formula	system	functional	remark	result
substitutional C_O in the O-enriched (+5.6 O/nm²) Mo(110)/m-HfO₂(010)/Mo(110) junction	3-fold Hf-coordinated site in m-HfO₂, 10.0 Å from the electrode's outermost plane at interface 1, 9.4×10¹³ cm⁻²	r²SCAN	one site in one model; includes a wider rearrangement of the stack; a lone defect's would differ; not checked against measurements	energy to form the defect with electrons exchanged at the electrode Fermi level and atoms with graphite and free O₂ molecules 8.28 eV
O interstitial in a stack of monoclinic HfO₂(010) between two TiN(001) electrodes with 3.7 more O per nm²	1.7 Å from the outermost atomic plane of the electrode at interface 1, 9.4×10¹³ cm⁻²	LAK	one site in one model; not checked against measurements	formation energy with the electron reservoir at the electrode Fermi level and O₂ molecules as the atomic reservoir -2.27 eV
an O vacancy in a stack of amorphous HfO2 between W(110) electrodes	1.2 Å from the electrode's outer plane at interface 1, at a site bonded to 1 Hf + 3 W, 8.8×10¹³ per cm²	GGA-PBEsol	one site in one model; not checked against measurements	formation energy with the electron reservoir at the electrode Fermi level and O₂ molecules as the atomic reservoir 4.16 eV; scavenging energy for moving this site's O to an interstitial site inside the electrode (negative = favourable) 4.07 eV; energy cost of taking O from this site to the nearer interface (negative = energy gain) -0.35 eV
V_O defect in a stack of a-HfO₂ sandwiched between TaN(001) electrodes, with added O at an areal density of 4.8 nm⁻²	in the a-HfO₂ dielectric, 7.9 Å from the terminating plane of the electrode at interface 1, first shell of 4 Hf, density per area 8.0×10¹³ cm⁻²	LAK	one site in one model; only metastable here; not checked against measurements	formation energy with the electron reservoir at the electrode Fermi level and O₂ molecules as the atomic reservoir 5.98 eV; ΔE_scav for O from this site into a N vacancy already present in the electrode (< 0 favourable) 4.34 eV; energy cost of taking O from this site to the nearer interface (negative = energy gain) 2.60 eV
interstitial N in a stack of orthorhombic Hf0.5Zr0.5O2 between TiN(111) electrodes with 5.6 more O per nm²	1.5 Å from the outermost atomic plane of the electrode at interface 1, 6.3×10¹³ cm⁻²	LAK	one site in one model; the defect moves or rebonds away from this site; not checked against measurements	formation energy with the electron reservoir at the electrode Fermi level and N₂ molecules as the atomic reservoir -2.91 eV
V_O defect in a stack of a-ZrO₂ sandwiched between TiN(001) electrodes, with added O at an areal density of 5.2 nm⁻²	in the a-ZrO₂ dielectric, 7.3 Å from the terminating plane of the electrode at interface 2, first shell of 3 Zr, density per area 8.6×10¹³ cm⁻²	r²SCAN	one site in one model; the defect moves or rebonds away from this site; includes another atom's leaving its site; only metastable here; includes a wider rearrangement of the stack; a lone defect's would differ; not checked against measurements	formation energy with the electron reservoir at the electrode Fermi level and O₂ molecules as the atomic reservoir 2.94 eV; energy change for transferring the O from this site into the electrode in place of an inner N, which shifts towards or into the interface (negative when favourable) 2.74 eV; ΔE_scav for O from this site into a N vacancy already present in the electrode (< 0 favourable) -1.80 eV; energy cost of taking O from this site to the nearer interface (negative = energy gain) 1.31 eV
V_O defect in a stack of a-Al₂O₃ sandwiched between TiN(001) electrodes, with added O at an areal density of 5.2 nm⁻²	in the a-Al₂O₃ dielectric, 7.6 Å from the terminating plane of the electrode at interface 1, first shell of 3 Al, density per area 8.6×10¹³ cm⁻²	r²SCAN	one site in one model; includes another atom's leaving its site; includes a wider rearrangement of the stack; a lone defect's would differ; not checked against measurements	formation energy with the electron reservoir at the electrode Fermi level and O₂ molecules as the atomic reservoir 3.74 eV; scavenging energy for moving this site's O to an interstitial site inside the electrode (negative = favourable) 5.23 eV; ΔE_scav for O from this site into a N vacancy already present in the electrode (< 0 favourable) -1.13 eV; energy cost of taking O from this site to the nearer interface (negative = energy gain) 1.50 eV
La-for-Al substitution in the amorphous Al₂O₃ layer of an Mo(110)-electrode stack	in the a-Al₂O₃ dielectric, 5.6 Å from the terminating plane of the electrode at interface 1, first shell of 4 O, density per area 8.9×10¹³ cm⁻²	r²SCAN	one site in one model; includes a wider rearrangement of the stack; not checked against measurements	formation energy at the electrode's Fermi level (against double hcp La and fcc Al) -1.43 eV
O vacancy in W(110)/a-SiO₂/W(110) with Δn_O = +1.8 nm⁻²	in the a-SiO₂ dielectric, 5.7 Å from the terminating plane of the electrode at interface 1, first shell of 2 Si, density per area 8.8×10¹³ cm⁻²	HSE	one site in one model; not checked against measurements	formation energy with the electron reservoir at the electrode Fermi level and O₂ molecules as the atomic reservoir 5.22 eV; scavenging energy for moving this site's O to an interstitial site inside the electrode (negative = favourable) 6.08 eV; energy cost of taking O from this site to the nearer interface (negative = energy gain) 1.21 eV
an O vacancy in a stack of orthorhombic Hf0.5Zr0.5O2 between W(001) electrodes with 6.0 more O per nm²	2.1 Å from the electrode's outer plane at interface 1, at a site bonded to 1 W + 2 Zr, 7.5×10¹³ per cm²	HSE	one site in one model; not checked against measurements	formation energy with the electron reservoir at the electrode Fermi level and O₂ molecules as the atomic reservoir 4.41 eV; scavenging energy for moving this site's O to an interstitial site inside the electrode (negative = favourable) 4.69 eV; energy cost of taking O from this site to the nearer interface (negative = energy gain) 0.53 eV
H-for-O substitution in a monoclinic HfO₂(001) stack with TaC(001) electrodes on both sides	distance to the outermost electrode plane 1.9 Å, interface 1, neighbours: 2 Hf, 1 Ta, sheet density 7.5×10¹³ cm⁻²	LAK	one site in one model; includes another atom's leaving its site; includes a wider rearrangement of the stack; not checked against measurements	formation energy at the Fermi energy of the electrode, using H₂ and O₂ molecules as chemical potential references 4.40 eV